crystal	symmetry	case	functional	remark	result
4H-SiC	P63mc	interstitial Rh, net spin 2 μB at charge +1 and 1 μB at charge 0, in a metastable form at charge +1	DFT-r2SCAN	this method missed its lab check	(0/1+) level relative to the valence band maximum 0.46 eV; donor ionization energy (0/1+) 2.15 eV
removal of a neutral H2O fragment from ZrCl4(OH2)⁺ in vacuum to leave ZrCl4⁺	-	-	ωB97M-V//ωB97X-D3(BJ)	not checked against measurements	energy of dissociation at 0 K 1.77 eV
rutile-structured TiO2 with 1 lanthanum substituted for titanium and 1 interstitially incorporated lithium per 8 formula units	-	lowest arrangement found, stress-free, space group P1	r2SCAN+rVV10	not checked against measurements; the rutile cell is partly reconstructed	mean titanium–ligand distance 1.916 Å; min. Ti bond length 1.768 Å; effective coordination number (ECN) of titanium 5; maximum Ti displacement from the ideal position 0.60 Å; mean lanthanum–ligand distance 2.389 Å; min. La bond length 2.298 Å
InGaZnO4 (R3m) with H on 1.56% of the O sites (7.7×10²⁰ cm⁻³)	-	crystal with Ga and Zn in separate layers, periodic array of neutral dopants, site beside 1 Ga and 3 Zn, at the undoped r2SCAN lattice, no spin-orbit coupling	LAK on r2SCAN geometries	not checked against measurements	scattering potential of the dopant for conduction electrons (product of cell volume and r.m.s. matrix element, wave vector change 0.60 Å⁻¹, 1.09 eV from the band edge) 110 eV Å³
oxidation of the Si-Si bond in the silicon cluster model Si(SiH3)2(OH)-SiH3 by H2O2 in aqueous solution	-	1 further explicit water, etchant at 1 mol/L, an alternative to the lowest path found, one-step oxidation	PBE0-D3(BJ)/SMD//B3LYP-D4	this method missed its lab check	overall free-energy barrier ΔG‡ (25 °C, largest climb from the reactants or any earlier minimum) 116.4 kJ mol⁻¹
gaseous RhO2	-	name: rhodium dioxide	binary-encounter-Bethe (BEB) theory on Hartree-Fock orbitals with an ωB97M-V threshold	not checked against measurements; its ionization threshold is unsure; Hartree-Fock's electronic state may differ from DFT's	Maxwellian electron-impact ionization rate coefficient at T_e = 2 eV 8.4e-17 m³/s; Maxwellian electron-impact ionization rate coefficient at T_e = 3 eV 8.2e-16 m³/s; Maxwellian electron-impact ionization rate coefficient at T_e = 5 eV 6.4e-15 m³/s; Maxwellian electron-impact ionization rate coefficient at T_e = 10 eV 3.8e-14 m³/s
reaction Sc(N(CH3)2)2* + H* → Sc(N(CH3)2)* + HN(CH3)2* on Al/Sc-terminated Al3Sc(111)	-	-	optB88-vdW//rev-vdW-DF2	the same calculation in rev-vdW-DF2 missed its lab check; the saddle is only one stage's, and another may be higher; DFT didn't follow the whole path	energy barrier measured from the isolated adsorbed reactants 1.37 eV
GaN (hexagonal, P63mc) with 2.78% Ge occupancy on the N site (1.2×10²¹ cm⁻³)	-	periodic array of neutral dopants, at the undoped r2SCAN lattice, no spin-orbit coupling	LAK on r2SCAN geometries	not checked against measurements; the valence band edge is ill-defined	majority-spin VB edge shift (doped − undoped), lowest split level -0.132 eV; majority-spin spectral weight of the lowest VBM sublevel 75 %; doping-induced valence-band-edge shift ΔE_v for the second-lowest split component (majority spin) 1.066 eV; VBM spectral weight in the second lowest of its split levels (majority spin) 18 %
GaP	F-43m, cubic	1/6[11-2](111) slip, in the glide set, under 2% tensile biaxial strain in the plane	DFT-r2SCAN	not checked against measurements	unstable stacking energy, atoms relaxed only perpendicular to the fault plane 1317 mJ/m²; position of the unstable stacking fault as a fraction of the slip vector (normal relaxation only) 0.5; τ_max (relaxed only along the normal) 19.01 GPa; GSFE at full slip (normal relaxation only) 62.5 mJ/m²
one Bi adatom on unsupported graphene with a four-atom hole (a C and its three first neighbours) whose 6 dangling bonds are each passivated by one H	-	-	rev-vdW-DF2 on r2SCAN+rVV10 geometries	the same calculation in r2SCAN+rVV10 missed its lab check; may not be converged	binding energy at the most stable site, relative to the free atom (positive = bound) 0.76 eV; saddle-point energy for permeation relative to the free atom 0.60 eV; ΔE_min (ref. adatom on pristine sheet) -0.58 eV; relative energy of the pass-through transition state (zero: adatom on pristine sheet) 0.79 eV
reaction Mo(CO)6* + O* → Mo(CO)5* + CO2* on the Mo(321) surface	-	-	harmonic transition-state theory on r2SCAN+rVV10//rev-vdW-DF2	the same calculation in rev-vdW-DF2 missed its lab check on barriers; a lower path, on which other bonds change too, may exist	log10 of the forward rate constant in s⁻¹ at 200 °C, per site at unit coverages -11.7; log10 of the forward rate constant in s⁻¹ at 300 °C, per site at unit coverages -7.4; log10 of the forward rate constant in s⁻¹ at 400 °C, per site at unit coverages -4.5; log10 of the reverse reaction rate per site in s⁻¹ at unit coverages and 300 °C -6.4
a (100) superlattice of rutile TiO2 and ZrO2	-	2 and 2 cation planes in turn, stress-free, space group Pc, the ideal rutile cell's axes	DFT (LDA)	the same calculation in PBEsol on the r2SCAN+rVV10 structure missed its lab check	high-frequency dielectric constant along a 5.87; ε^∞_bb 5.97; ε_∞ along c 6.31
bare W(110)	-	O atom (in C5MoO5; bonded to C, and to W of the surface; one of 2 alike) of reacted Mo(CO)6 (split into C5MoO5 (on W) and CO (on W)), coverage 0.88 per nm²	r2SCAN+rVV10	other products may be lower	bond length d(O-C) 1.32 Å; length of the O-W bond to the substrate 2.04 Å; vertical position with respect to the top non-H surface atom prior to adsorption 2.1 Å
NH-terminated TiN(111) (1 ML of NH on the sites of the next N layer)	-	surface N atom (bonded to H and 3 Ti, and to Hf of the adsorbate; 0.1 Å above the adsorbate-free surface's top heavy atom; one of 2 alike) beside the adsorbed product of the step N-H* + HfCl4 → N-HfCl3* + HCl, coverage 1.08 per nm²	r2SCAN on r2SCAN+rVV10 geometries	an idealized termination; the product may have lower forms	atoms-in-molecules (AIM) charge on N in the ground state -1.60 e; N Bader charge (core-hole state, incl. hole charge) -1.39 e
fluorinated m-HfO2(-111) slab with F coverage of 18.3 nm⁻²	-	one impact of a neutral 25 eV Ar atom, incident along the normal, aimed at a point 0.1 Å from the highest Hf atom, on a line that passes 0.54 Å from F 1.8 Å above the top and 0.10 Å from Hf at the top, slab at 0 K, depths below the host's highest atom, negative above it	r2SCAN molecular dynamics	one trajectory, not a mean	depth of the projectile at t = 43.4 fs -1.96 Å; depth of the projectile at t = 61.1 fs -1.79 Å; depth of the projectile at t = 99.3 fs -2.50 Å; depth of the projectile at t = 117.3 fs -2.99 Å; depth of the projectile at t = 132.3 fs -3.44 Å; depth of the projectile at t = 162.3 fs -4.37 Å
Ru2Si	Pnma	interstitial Si, Si-Ru dumbbell on Ru's site, oriented about ⟨001⟩	r2SCAN + dilute-defect thermodynamics	not checked against measurements	effective defect formation energy E_f,eff from the local Arrhenius slope of concentration at 300 °C, stoichiometric compound 2.96 eV; E_f^eff (300 °C, 0.2 at.% excess Ru) 3.67 eV; E_f^eff (300 °C, 0.2 at.% excess Si) 2.25 eV